Calculated properties

compound, symmetry, case, lab value, functional, remark, result
Zn7S6Se, Cm, "neutral S interstitial, 28-atom cell", -, r2SCAN+SOC, -, calculated widest gap near the Fermi level 2.197 eV; calculated gap between filled and empty levels 2.197 eV
ordered Cd0.25Zn0.75S0.625Se0.375, P3m1, -, -, HLE16, -, calculated widest gap near the Fermi level 2.143 eV; calculated gap between filled and empty levels 2.143 eV
SnSi4, C2/c, "P substituting for Si (site 2 of 4), 1 in 24", -, HSE06, -, calculated widest gap near the Fermi level 0.425 eV; calculated gap between filled and empty levels 0.000 eV
ordered Hg0.125Zn0.875S, P3m1, "neutral Hg on the Zn site (site 4 of 7), 48 atoms per supercell", -, HSE06, -, calculated widest gap near the Fermi level 2.058 eV; calculated gap between filled and empty levels 2.058 eV
BaVS2O8, R-3, "Cr substituting for V, 1 in 4", -, HSE06, doubtful, calculated widest gap near the Fermi level 3.562 eV
As2Se5, Fdd2, "Bi substituting for Se (next to 2 As), 1 in 20", -, r2SCAN, -, calculated widest gap near the Fermi level 0.245 eV; calculated gap between filled and empty levels 0.000 eV
ordered Hg0.5Zn0.5Se0.25Te0.75, P-4m2, "substitutional As impurity at the Te site (next to 2 Hg and 2 Zn), 1/12 substitution", -, r2SCAN, -, calculated widest gap near the Fermi level 0.234 eV; calculated gap between filled and empty levels 0.000 eV
silver manganese tin sulfide (Ag2MnSnS4), I-4, "substitutional Ge impurity at the Sn site, 1/4 substitution", undoped Ag2MnSnS4 (monoclinic): band gap 2.0 eV, HSE06, -, calculated widest gap near the Fermi level 1.979 eV; calculated gap between filled and empty levels 1.979 eV; net spin moment of the cell 0.000 μB; largest spin moment on one atom 4.460 μB